Computed values

Within r2SCAN+rVV10, a freestanding HfO2 membrane with (011) faces and 6 cation layers, derived from the polar oIII polymorph (Pca2_1) (spontaneous polarization along c, positive termination gains 1 F⁻ and negative termination has 1 O swapped for F, both per 37 Å²) (remark: not checked against measurements) is found to have a deviation of the cation interplanar spacing d_1,2 from its bulk value (planes indexed from the surface with positive polarization charge) of -22.0 %, a deviation of the cation interplanar spacing d_2,3 from its bulk value (planes indexed from the surface with positive polarization charge) of 11.1 %, a deviation of the cation interplanar spacing d_3,4 from its bulk value (planes indexed from the surface with positive polarization charge) of -3.8 %, a deviation of the cation interplanar spacing d_4,5 from its bulk value (planes indexed from the surface with positive polarization charge) of 5.9 % and a deviation of the cation interplanar spacing d_5,6 from its bulk value (planes indexed from the surface with positive polarization charge) of -10.4 %.